Simulation summary

## Al2GeTe in I-42d, +2.25% shear strain between [100] and [001]
optPBE-vdW results
strain energy per atom: 1.583 meV atom⁻¹
stress in shear: 0.815 GPa